First-principles data

Compound	Symmetry	System	Method	Result
Y7GeW8O32	P1	-	r²SCAN+U	volume per atom 12.6 Å^3/atom
LaNiRu	Imma	(213) slab	DFT-r2SCAN	electron work function 2.97 eV